added Mo atom in a-Sc2O3, defect charge +5, energetically preferred site of each cell, arithmetic mean over cells by r2SCAN (remark: this method missed its lab check; a learned potential made the glass) → shortest interatomic distance from Mo 1.89 Å